Simulation summary

RbSnInBr4Cl2 [C2, monoclinic], under biaxial strain of -2.4% in the (001) plane, other dimensions fixed / DFT-r2SCAN / mean NN distance: 2.706 Å / shortest Rb–X distance (X in the first shell): 3.194 Å / distance from rubidium to the furthest atom in its first coordination sphere: 3.412 Å
zincblende InP [F-43m, cubic], under biaxial strain of +2% in the (110) plane, other dimensions fixed / DFT-HSE06 / mean NN distance: 2.583 Å / shortest P–X distance (X in the first shell): 2.583 Å / distance from phosphorus to the furthest atom in its first coordination sphere: 2.597 Å
Sr2SnI6 [C2/m, monoclinic], under biaxial strain of +3% in the (001) plane, other dimensions fixed / r2SCAN+D3(BJ) / mean NN distance: 3.257 Å / shortest I–X distance (X in the first shell): 3.210 Å / distance from iodine to the furthest atom in its first coordination sphere: 3.317 Å
ordered Cd0.25Zn0.75Te [R3m, rhombohedral], +4.5% strain along [11-20], no Poisson relaxation / DFT-PBEsol / mean NN distance: 2.668 Å / shortest Zn–X distance (X in the first shell): 2.645 Å / distance from zinc to the furthest atom in its first coordination sphere: 2.715 Å